Computed values

compound  symmetry  system  theory  remark  result
MgAgF3  R-3  -  r2SCAN  -  lowest optical phonon at the zone centre (negative if imaginary) 76.24 cm⁻¹; mean electronic relative permittivity 2.419; long-wavelength refractive index (mean over directions) 1.555; birefringence (extraordinary less ordinary index) -0.005
ZrMg2S3O  Cm  -  HSE06  -  volume 21.3 Å³/atom
GaInAu2Te4  I-4  at a pressure of 8 GPa  HSEsol  -  volume 27.5 Å³/atom
Hg2BeSe3  Cmc21  -  optPBE-vdW  -  volume 25.7 Å³/atom
NbAlSrBaO6  F-43m  -  PBEsol  doubtful  mean electron effective mass 0.90 m_e
Bi2V2ZrSc  I4mm  at the lattice parameters of ScZrV2Sb2  r2SCAN  without LO-TO splitting  highest zone-center phonon frequency 292 cm-1
ScPtCu2  P4/mmm  at 10 GPa  HSE06  -  lowest optical phonon at the zone centre (negative if imaginary) 131.3 cm⁻¹
HgCdTe2  P3m1  -  B1WC  -  calculated band gap 0.67 eV
Bi2Sc3  R-3m  -  r2SCAN  -  density 6.762 g/cm³; mean distance to the nearest neighbour 2.972 Å; lattice constant a 6.593 Å; lattice constant c 21.64 Å; mean distance from the Sc site to its 11 nearest neighbours 3.226 Å
Pt4HfSe9Te  P3m1  +1.6% isotropic strain within the (0001) plane  rVV10  -  density of states within about 0.4 eV of the Fermi level 0.304 states/eV per atom; energy relative to the unstrained cell 5.298 meV/atom; mean in-plane stress, positive in tension 2.171 GPa
ScSbS2  P1  -  LDA  -  hole mass (harmonic mean over directions) 0.369 m_e
GaInNa2Se4  I-4  at a pressure of 1 GPa  r2SCAN  -  volume 27.3 Å³/atom
Ba2SnPbO6  C2/m  +2% uniaxial strain along [100], other dimensions held  r2SCAN  -  lowest optical phonon at the zone centre (negative if imaginary) -26.44 cm⁻¹
hexagonal close-packed titanium  -  -  vdW-DF-cx  -  resistivity times mean free path, ρλ (in the basal plane) 12.39 10⁻¹⁶ Ω m²; resistivity times mean free path, ρλ (along c) 10.04 10⁻¹⁶ Ω m²
AuSc3  Pm-3n  -  PET-OMat-S (machine-learned potential)  -  shear modulus (Hill average) 12.76 GPa; Young's modulus (Hill average) 36.16 GPa; elastic constant C11 112.9 GPa; elastic constant C12 52.60 GPa; elastic constant C44 6.54 GPa; Poisson's ratio (Hill average) 0.417
AlGaCaSe2S2  P21  -1.6% isotropic strain within the (010) plane  SevenNet-0 (machine-learned potential)  -  volume 24.7 Å³/atom
Al3RhMg2  R-3m  -  LDA  -  density of states within about 0.2 eV of the Fermi level 0.333 states/eV per atom
BiCdInCl6  P312  -  PBEsol  -  bulk modulus 17 GPa
PtNO2F6  Cmmm  at a pressure of 6 GPa  r2SCAN+D3(BJ)  -  lattice constant a 6.156 Å; lattice constant b 6.645 Å; lattice constant c 5.360 Å; density 5.379 g/cm³; mean distance to the nearest neighbour 1.652 Å; shortest distance from F to its first shell of neighbours 1.874 Å
CdLi2I4  Cmmm  -  LDA  doubtful  hole mass (harmonic mean over directions) 0.953 m_e
BaCrF6  R-3m  -0.5% biaxial strain in the (0001) plane  r2SCAN  -  net magnetic moment 0.25 μB/atom
NiFe7  Im-3m  -  PBEsol  -  volume 11.0 Å³/atom
AgCu3Ba2  Cm  -  HSEsol  -  calculated band gap 0.00 eV
Al5InAs3Sb3  P3m1  -0.5% isotropic strain within the (11-20) plane  PET-OMAD-S (machine-learned potential)  -  energy relative to the unstrained cell 0.466 meV/atom; mean in-plane stress, positive in tension -0.560 GPa